Computed values

- CaBa₂S₃ (Immm, #71): r²SCAN+rVV10 formation energy from the elements -2.40 eV/atom
- SnZn₂SiAs₄ (I4̄, #82): DFT (r2SCAN) Zn-projected ⟨ωph⟩ 147 cm^-1, Sn-projected ⟨ωph⟩ 139 cm^-1, Si-projected ⟨ωph⟩ 333 cm^-1, As-projected ⟨ωph⟩ 178 cm^-1
- TlBiSe2 (R-3m): r²SCAN+rVV10 formation energy from the elements -0.51 eV/atom
- VCsOF₃ (Pbam, #55): hybrid DFT (HSE06) ion-clamped dielectric constant 2.42, refractive index (RI) 1.56, n_max − n_min 0.054, optical reflectivity at photon energies below Eg 0.047, electronic polarisability 7.93 Å³ per formula unit
- TiPb₃O₅ (P2₁, #4), holes in the valence band: HSE06 with spin–orbit coupling thermoelectric power (TEP) at 600 K with doping of 1e+18 per cubic centimetre 624 μV K⁻¹, thermoelectric power (TEP) at 600 K with doping of 1e+19 per cubic centimetre 427 μV K⁻¹, thermoelectric power (TEP) at 600 K with doping of 1e+20 per cubic centimetre 235 μV K⁻¹, thermoelectric power (TEP) at 600 K with doping of 1e+21 per cubic centimetre 87 μV K⁻¹
- LiSi₂B (P4₂/nmc, #137): HSE06 with spin–orbit coupling intrinsic conductivity normalised by the relaxation time τ at 900 K 0.00050 ×10¹⁸ per Ω m s
- α-Ga4GeO8 (C2/m), electrons: r²SCAN with spin–orbit coupling thermoelectric power (TEP) at room temperature with doping of 1e+18 per cubic centimetre -333 μV K⁻¹, thermoelectric power (TEP) at room temperature with doping of 1e+19 per cubic centimetre -151 μV K⁻¹, thermoelectric power (TEP) at room temperature with doping of 1e+20 per cubic centimetre -41 μV K⁻¹
- Mg₄TeSe₂S (P4̄m2, #115), holes in the valence band: r²SCAN with spin–orbit coupling peak τ-scaled power factor σS²/τ at room temperature 29 ×10¹⁰ W/(m K² s), peak τ-scaled power factor σS²/τ at 600 K 49 ×10¹⁰ W/(m K² s), peak τ-scaled power factor σS²/τ at 900 K 59 ×10¹⁰ W/(m K² s)
- Rb₆OBr₄ (R3̄c, #167), mobile electrons: HSE06 with spin–orbit coupling thermoelectric power (TEP) at 900 K with doping of 1e+18 per cubic centimetre -514 μV K⁻¹, thermoelectric power (TEP) at 900 K with doping of 1e+19 per cubic centimetre -318 μV K⁻¹, thermoelectric power (TEP) at 900 K with doping of 1e+20 per cubic centimetre -140 μV K⁻¹
- SrPdO3 (Cmcm): DFT (r2SCAN) rms vibrational amplitude of O in the a direction at 298 K 0.074 Å, rms vibrational amplitude of O in the b direction at 298 K 0.072 Å, rms thermal displacement of O atoms parallel to c at 298 K 0.072 Å
- RuSr₃LiO₆ (R3̄c, #167): DFT (r2SCAN) first-neighbor distance r(Ru–O) 1.96 Å, first-neighbor distance r(Li–O) 2.26 Å, first-neighbor distance r(Sr–O) 2.49 Å
- K2NiF4-type CoLaSrO₄ (I4mm, #107): r²SCAN+U one-dimensional rms displacement of Sr atoms at 298 K 0.068 Å, one-dimensional rms displacement of La atoms at 298 K 0.062 Å, one-dimensional rms displacement of Co atoms at 298 K 0.050 Å, one-dimensional rms displacement of O atoms at 298 K 0.079 Å